First-principles data

Within DFT (LDA), perovskite-phase SrTiO3 with 1 zinc and 2 niobium co-substituted for titanium in every 4 formula units (stress-free P1 cell, most stable ordering found, pseudocubic frame with a ≤ b ≤ c) (remark: the same calculation in r2SCAN+rVV10 missed its lab check; the cell is polar, so this may be a frozen ferroelectric's response; omits the quantum motion that keeps real SrTiO3 non-polar) is found to have a soft-mode frequency (E ∥ a) of 54 cm⁻¹, a b-axis soft-mode frequency of 84 cm⁻¹, an ω_soft (E ∥ c) of 57 cm⁻¹, a soft-mode fraction of the ionic dielectric constant along a of 0.89, a relative contribution of the soft mode to the lattice dielectric constant along b of 0.27 and a soft-mode fraction of the ionic dielectric constant along c of 0.53.

Within r2SCAN+rVV10, the band of the bend of GeH bonded to three Ge (4 modes per cell) at the reacting site before the step GeH3* → GeH* + H2(g) (at two bonded surface atoms (Ge-GeH3 and Ge-H)) on otherwise H-terminated Ge(110) (cell covering 1.4 square nanometres) is found to have an intensity-weighted mean harmonic frequency of 565 cm⁻¹ and a harmonic frequency with H replaced by D of 403 cm⁻¹.

Within DFT-HSE06, a Ga-on-As antisite defect (GaAs) in zinc-blende GaAs (charge -1, spin 1/2, about C3v symmetry, nucleus: Ga with 4 As at 2.46 Å, 6.23 Å from the atom with the most spin, mean of 3 alike) is found to have a local spin population from Voronoi analysis of 0.018 electrons, a spin-up minus spin-down s occupation in the atom's PAW sphere of 0.003 electrons, a net p-electron spin within the atom's projector augmented-wave sphere of 0.012 electrons and an integrated d spin density inside the atomic PAW sphere of 0.003 electrons.

Within RPBE//r2SCAN+rVV10, the etch step F2(g) → 2 F (near the surface, with no covalent bond to it), with none of the surface's bonds parted, where F isn't free, but shares its unpaired electron with O, 2.0 Å away (the first reaction of F2 near the Si-O back bond of (*O)SiF3; once the site has reacted with 2 HF) on α-cristobalite SiO2(101) with 4.9 F per nm² (1.63 nm² cell) (remark: r2SCAN+rVV10 missed its lab check on barriers; a spin crossing wasn't calculated; another bond may react more easily; its electronic state is in doubt) is found to have a reaction barrier with respect to the adsorbed reactant of 1.25 eV, an ETS relative to the separated reactants of 1.45 eV, a reverse reaction barrier of 0.13 eV and an overall energy barrier (largest energy rise from any state to any later state) of 1.45 eV.

Within rev-vdW-DF2, CHCHCHC adsorbed on the N/Ti-terminated TiN(100) surface is found to have a net adsorbate charge (Bader partitioning of the electron density) of -0.67 e, an adsorbate-induced work function change, one adsorbate per 1.07 nm² of 0.50 eV and an ω_max of the adsorbate (harmonic) of 3040 cm⁻¹.

Within LAK on r2SCAN geometries, an O atom (bonded to 3 In at 2.07 to 2.17 Å) in InGaZnO4 in the amorphous phase (quenched sample no. 8, free of defects) (remark: such values missed their lab check; a learned potential made the glass) is found to have an electric quadrupole coupling constant C_Q of the O-17 nucleus of 2.78 MHz.

Within DD-RSH-CAM, a substitutional Al impurity at the W site (AlW) in WO3 (#14) (remark: this charge state isn't settled) is found to have a shortest Al–O separation, defect charge 0 of 1.73 angstrom, an off-center displacement of Al (charge state 0) of 0.52 angstrom, a shortest Al–O separation, defect charge -2 of 1.87 angstrom, an off-center displacement of Al (charge state -2) of 0.26 angstrom, a shortest Al–O separation, defect charge -3 of 1.83 angstrom and an off-center displacement of Al (charge state -3) of 0.06 angstrom.

nitrogen vacancy near the Al2O3/Al0.25Ga0.75N(0001) interface (1.5 Å into the Al0.25Ga0.75N from interface 1, the Ga face, (0001), of Al0.25Ga0.75N against Al2O3, total charge +2, reaction: H in the N vacancy → the vacancy + H on a nearby anion) was studied in DFT-r2SCAN (remark: one path at one site in one model; the products have a lower arrangement; only H's modes are counted; not checked against measurements), where its zero-point energy of the transition state minus that of the reactant state, with hydrogen equals -0.023 eV, its zero-point energy correction to the forward activation energy, with deuterium equals -0.016 eV, its ΔZPE of the reverse barrier with hydrogen equals -0.190 eV, its zero-point shift of the backward barrier, ²H equals -0.135 eV, its change in reaction energy due to zero-point energy, for hydrogen equals 0.167 eV and its ΔE_ZPE (reaction, D) equals 0.118 eV.

Within LC-ωPBE-D3(BJ)/SMD//B3LYP-D4 with no outer waters, the aqueous conversion of [B(H2PO4)(OH)2] (trigonal planar, singlet, ligand bound by 1 phosphoryl O, protonated at phosphoryl O ×2) to [B(H2PO4)(OH)2(H2O)] (tetrahedral, singlet, ligand bound by 1 phosphoryl O, protonated at phosphoryl O ×2) (balanced by liquid water; ligand, in any protonation state: phosphate) (remark: not checked against measurements) is found to have a ΔG° at 25 °C of 24.6 kJ/mol.

Within ωB97X-D3(BJ), gaseous MgBr2 (name: magnesium dibromide) is found to have an ω_1 (harmonic, 4 modes in ascending order) of 94 cm⁻¹, an ω_2 (harmonic, 4 modes in ascending order) of 97 cm⁻¹, an ω_3 (harmonic, 4 modes in ascending order) of 204 cm⁻¹ and an ω_4 (harmonic, 4 modes in ascending order) of 544 cm⁻¹.

RuO(C2H4)F3 on the (0001) surface of ruthenium was studied in rev-vdW-DF2, where its intramolecular Ru–C bond length of the adsorbed species equals 2.11 angstrom, its r(C–C) within the adsorbate equals 1.52 angstrom, its length of the longest Ru-F bond within the adsorbed species equals 2.35 angstrom and its intramolecular Ru–O bond length of the adsorbed species equals 2.10 angstrom.

Within ωB97M-V//ωB97X-D3(BJ), the vapor-phase conversion of IrH(CO)4 and AlCl3 into IrCl(CO)4 and AlHCl2 by exchange of ligands (remark: not checked against measurements) is found to have a molar reaction enthalpy ΔrH at T = 298 K of 148.9 kJ/mol, a molar Gibbs energy change on reaction at 100 °C and a pressure of 1 bar of 145.8 kJ/mol, a molar Gibbs energy change on reaction at 200 °C and a pressure of 1 bar of 145.0 kJ/mol, a molar Gibbs energy change on reaction at 300 °C and a pressure of 1 bar of 144.3 kJ/mol and a molar Gibbs energy change on reaction at 400 °C and a pressure of 1 bar of 143.5 kJ/mol.

A Si atom (in ClH2Si; bonded to 2 H and Cl, and to O of the surface) of the adsorbed product of the step O-H* + SiH2Cl2 → O-SiH2Cl* + HCl on hydroxylated α-Al2O3(0001), with 15.3 bridging OH per nm² (coverage 0.73 per nm²) was studied in HSE06 ΔSCF on r2SCAN+rVV10 geometries (remark: not checked against measurements; the product may have lower forms), where its Si 2p3/2 core-level shift relative to Si bonded to 2 H and 2 Cl in gas-phase SiH2Cl2 equals -2.46 eV.

Within ωB97M-V//ωB97X-D3(BJ), Cl loss from HfCl3(OAc)⁺ to give HfCl2(OAc)⁺ in the gas phase (remark: not checked against measurements) is found to have a 0 K dissociation energy of 1.18 eV.

wurtzite AlN with In on 33.3% of the cation sites ((0001) film at -1% biaxial strain, one quasi-random Al32In16N48 cell, uniform polarization reversal through the layered hexagonal structure) was studied in DFT-r2SCAN (remark: the same calculation in r2SCAN+rVV10 missed its lab check; real films switch at far lower fields), where its forward-switching intrinsic Ec, from the steepest gradient of the energy–polarization path equals 47.6 MV/cm and its intrinsic coercive field from max. dE/dP along the path, backward switching equals 48.0 MV/cm.

Within RPBE on rescaled rev-vdW-DF2 geometries, O substituting for one Si atom at a depth of 1.9 Å in Si-terminated TaSi2(10-12) (structural relaxation displaces oxygen from the site) (remark: the same calculation in rev-vdW-DF2 missed its lab check on pure metals) is found to have a ΔE for host + H2O(g) → host with O replacing one Si + H2(g) + Si(s) of 1.76 eV and a segregation energy relative to the equivalent site 4.2 Å below the surface (negative if this site is favored) of -1.28 eV.

a (0001) slab in vacuum with 4 cation layers cleaved from bulk wurtzite GaN (space group P6_3mc) (2×2 cell (35 Å²), adsorbed ion pairs at 3 per cell, F⁻ on the positive face, H⁺ on the negative face) was studied in one-shot HSE06 on r2SCAN+rVV10 orbitals and geometries (remark: this method missed its lab check; sensitive to the arrangement of H; the k-mesh can miss a band edge), where its bulk-referenced ionization potential of the positively polarized surface equals 8.11 eV and its ionization energy from the bulk VBM at the negative polar surface equals 4.90 eV.

Within rev-vdW-DF2//r2SCAN+rVV10, the reaction S(surface) + 2 H2O(g) → 2 O(surface) + H2S(g) + H2(g) on 2D monolayer MoS2 with substituted S sites at an areal density of 2.9 nm⁻² (2 O per site) (simulation cell with a 1.40 nm² cross-section parallel to the surface) (remark: not checked against measurements; a rebuilt layer, which a real surface needn't reach; this coverage is unstable against its neighbours, or a lower structure was missed) is found to have a mean energy of reaction for building up this coverage from zero of 2.98 eV and a mean energy of reaction for raising the coverage from 0.7 per nm² to this value of 2.98 eV.

the Σ9 (552)/(-1-12)[1-10] asymmetric tilt grain boundary in CsCl-type NiAl was studied in r2SCAN + Landauer transport (remark: this method missed its lab check on pure metals' clean boundaries; may depend on the cell's size), where its RA equals 0.879 fΩ m², its average electron reflection coefficient, incident from the (552) grain equals 48.1 %, its average electron reflection coefficient, incident from the (-1-12) grain equals 47.8 % and its Landauer conductance per unit cross-sectional area equals 0.5458 ×10¹⁵ S/m².

Within HSE06 on r2SCAN+rVV10 geometries, an unsupported (100) nanosheet comprising 6 cationic layers of m-HfO2 (P21/c) (double-sided NH3 adsorption, 2 per side per 27 Å² cell) (remark: this method missed its lab check; sensitive to the arrangement of H; the k-mesh can miss a band edge) is found to have an ionisation potential from the bulk valence band maximum averaged over the two faces of 5.10 eV.

monoclinic Hf0.5Zr0.5O2, space group P21/c, doped with barium (3.12% of cation sites) and containing 1.56% compensating oxygen vacancies (epitaxially strained to the (001) plane of the polar phase at 0% biaxial strain, in its own lowest-energy orientation, single Zr16Hf15BaO63 SQS) was studied in r2SCAN+rVV10, where its crystal volume per cation-sublattice site equals 34.66 Å³ and its mean biaxial stress (tension positive) equals -0.7 GPa.

An O atom (bonded to 3 Hf at 2.04 to 2.21 Å; 1.8 Å into the amorphous HfO2 from the interface) in a stack of amorphous HfO2 on amorphous InGaZn4O7 was studied in PBEsol ΔSCF on HSE06 geometries (remark: atoms' shifts narrowly missed their lab check; one small model of the interface; includes this model's interface dipole), where its O 1s CLS vs. mean BE inside a-InGaZn4O7 equals -0.43 eV, its initial-state O 1s CLS (vs. a-InGaZn4O7 interior average) equals -0.73 eV and its O 1s final-state shift vs. the mean BE inside the a-InGaZn4O7 layer equals 0.30 eV.

the gas-phase silylation CuCl + Si2Cl6 → Cu(SiCl3) + SiCl4 was studied in ωB97M-V//ωB97X-D3(BJ) (remark: not checked against measurements), where its molar reaction enthalpy ΔrH at T = 298 K equals -42.5 kJ/mol, its molar Gibbs energy change on reaction at 100 °C and a pressure of 1 bar equals -46.6 kJ/mol, its molar Gibbs energy change on reaction at 200 °C and a pressure of 1 bar equals -48.6 kJ/mol, its molar Gibbs energy change on reaction at 300 °C and a pressure of 1 bar equals -50.6 kJ/mol and its molar Gibbs energy change on reaction at 400 °C and a pressure of 1 bar equals -52.8 kJ/mol.

the vapor-phase conversion of TiCl4 and Zn(C2H5)2 into Ti(C2H5)Cl3 and Zn(C2H5)Cl by exchange of ligands was studied in r2SCAN-D4//ωB97X-D3(BJ) (remark: not checked against measurements), where its molar reaction enthalpy ΔrH at T = 298 K equals -11.7 kJ/mol.